When LaHf2Cd3In6 in C2/m is calculated with PBEsol, the E_form is -0.24 eV atom⁻¹. We ran PBEsol on Mg2CdZn2O5 in I-4m2 and found that its E_form is -1.83 eV atom⁻¹.